Calculated properties

Formula; Case; Theory; Remark; Result
thermal ALD of ZrSi2 from the precursor ZrF4 with Si2Cl6 as second and H2 as third reactant on Si-terminated ZrSi2(021) (axes c < a < b); doses: 10 Pa for 2 s then 100 Pa for 10 s then 100 Pa for 10 s, with 5 s purges; a mean-field microkinetic model on RPBE//rev-vdW-DF2 (worse than guessing on published processes); "this model missed its lab check; some by-products' volatility is assumed; no growth of ZrSi2; that may be false, as this functional puts deposition too far uphill"; "net Si GPC at 400 °C 0.0080 atoms/nm²; net Zr GPC at 400 °C 0.0081 atoms/nm²"
thermal ALD of TiSi2 on Si/Ti-terminated C54-TiSi2(131) (axes a < b < c) from Ti(C6H6)2, then SiH4; doses: 10 Pa for 2 s then 100 Pa for 10 s, with 5 s purges; a mean-field microkinetic model on optB88-vdW//rev-vdW-DF2 (worse than guessing on published processes); "this model missed its lab check; the model has no sink for the precursor's carbon, so any that stays limits growth; saturation is unsure, as dense layers rebuild the surface; no growth of TiSi2, with solid SiC favoured; that may be false, as this functional puts deposition too far uphill"; "net Si GPC at 200 °C 0.012 atoms/nm²; net Ti GPC at 200 °C 0.0061 atoms/nm²; net Si GPC at 300 °C 0.00 atoms/nm²; net Ti GPC at 300 °C 0.00 atoms/nm²; net Si GPC at 400 °C 0.00 atoms/nm²; net Ti GPC at 400 °C 0.00 atoms/nm²"
thermal ALD of Ti5Si3 on Si/Ti-terminated Ti5Si3(0001) from Ti(CH3CH(CH3)O)4, then SiH3Cl; doses: 10 Pa for 2 s then 100 Pa for 10 s, with 5 s purges; a mean-field microkinetic model on RPBE//rev-vdW-DF2 (worse than guessing on published processes); "this model missed its lab check; the model has no sink for the precursor's carbon, so any that stays limits growth; no growth of Ti5Si3; that may be false, as this functional puts deposition too far uphill"; "net Si GPC at 400 °C 0.00 atoms/nm²; net Ti GPC at 400 °C 0.00 atoms/nm²"